First-principles data

crystal	case	functional	remark	segregation energy from a substitutional site in bulk Mo (negative if bound) [eV]
Si located at the Σ5 (001) twist grain boundary of bcc Mo	Mo-site substitution at the site of greatest compression, GB area per solute 0.99 nm²	DFT-r2SCAN	this method missed its lab check	-0.56